DFT results

AsNiSc2 (10-1) surface (P21/m), without spin polarization by DFT-PBEsol → γ_surf 1.17 J m-2
In12O19Sr (10-11) surface (P63/mmc) by r2SCAN+rVV10 (remark: may be polar) → γ_surf 1.69 J m-2
Ge2Pd13 (11-2) surface (P-1) by DFT-r2SCAN → γ_surf 1.37 J m-2
rock-salt SnTe (111) surface by r2SCAN+rVV10 → γ_surf 0.39 J m-2
Ir8Mn (211) surface (I4/mmm) by DFT-r2SCAN → γ_surf 2.80 J m-2
BPt8Si2 (20-1) surface (C2/m) by DFT-r2SCAN (remark: perhaps lowered by a distortion) → γ_surf 1.65 J m-2
CaSi6N8 (Imm2), (110) surface by DFT-r2SCAN (remark: may be polar) → γ_surf 2.43 J m-2
SiSeS (Ima2), (021) surface by r2SCAN+rVV10 → γ_surf 0.12 J m-2
CaGdPt4 (211) surface (F-43m) by DFT-r2SCAN → γ_surf 1.54 J m-2
GaO3Si (31-1) surface (C2/c) by DFT-r2SCAN → γ_surf 1.00 J m-2
CaLaGa3OS6 (P21), (10-2) surface by r2SCAN+rVV10 → γ_surf 0.81 J m-2
F7Lu2Na (10-14) surface (R-3m) by DFT-r2SCAN → γ_surf 0.56 J m-2
BeHgSe2 (110) surface (I-42d) by DFT-r2SCAN → γ_surf 0.33 J m-2
CrGeNb (20-21) surface (P-62m), without spin polarization by DFT-PBEsol → γ_surf 2.41 J m-2
O12Tl6W (0001) surface (R-3) by r2SCAN+rVV10 → γ_surf 0.73 J m-2
perovskite YTiO3 (Pnma), (100) surface by DFT-r2SCAN → γ_surf 1.32 J m-2
MnSb2O6 (P321), (01-11) surface by r2SCAN+U (remark: may be polar) → γ_surf 1.24 J m-2
MnPt2 (114) surface (I41/amd) by DFT-r2SCAN → γ_surf 1.93 J m-2
MgO3Zr (0001) surface (R-3) by DFT-r2SCAN → γ_surf 1.06 J m-2
InNV3 (310) surface (Pm-3m) by DFT-r2SCAN → γ_surf 1.98 J m-2
CaCu2O2 (P41212), (001) surface by DFT-r2SCAN → γ_surf 0.98 J m-2
Ga4NiTb (010) surface (Cmcm), without spin polarization by DFT-r2SCAN → γ_surf 1.17 J m-2
RbTl2NbO4 (Imm2), (011) surface by DFT-r2SCAN (remark: perhaps lowered by a distortion) → γ_surf 0.32 J m-2
CdGe2P4Zn (110) surface (I-4) by DFT-r2SCAN → γ_surf 0.79 J m-2